## Pt5Cu2Ga in Pbam, (100) surface, 8.1 Å film
PET-OMAD-S (machine-learned potential) results
surface energy: 2.03 J/m²

## Sr3Cr2O8 in C2, (100) surface, 12.9 Å film
HSE06 results
remark: doubtful: it includes the strain energy of another functional's geometry
surface energy: 0.77 J/m²

## ordered HfAs0.5P0.5(11-20) surface in P6_3/mmc, 5.5 Å thick
HSE06 results
remark: doubtful: it includes the strain energy of another functional's geometry
surface energy: 1.78 J/m²

## TiAlN2(11-20) surface in R-3m, 4.3 Å thick
MEAM (force field) results
surface energy: 2.68 J/m²

## MnFe4PtNi4(110) surface in P4mm, 3.6 Å thick
SevenNet-l3i5 (machine-learned potential) results
surface energy: 1.49 J/m²

## Fr4HfTe4(110) surface in I-42m, 21.9 Å thick
PET-MAD-S 1.6+D3(BJ) (machine-learned potential) results
surface energy: 0.25 J/m²

## Pd3InSn2 in Cmcm, (110) surface, 12.2 Å film
r2SCAN+SOC results
remark: doubtful: it includes the strain energy of another functional's geometry
surface energy: 1.06 J/m²

## Ba4Zn2In(10-11) surface in R-3m, 4.9 Å thick
PBEsol results
surface energy: 0.43 J/m²

## Rb2PdO2 in Immm, (010) surface, 9.2 Å film
PBEsol results
surface energy: 0.90 J/m²

## arsenopyrite-type RhSb2(001) surface, 6.0 Å thick
PET-OMat-S+D3(BJ) (machine-learned potential) results
surface energy: 0.97 J/m²

## RuSeTe(001) surface in P2_13, 9.2 Å thick
r2SCAN results
surface energy: 0.96 J/m²

## CuGa2Te4(101) surface in I-42m, 15.5 Å thick
vdW-DF-cx results
remark: doubtful: it includes the strain energy of another functional's geometry
surface energy: 0.56 J/m²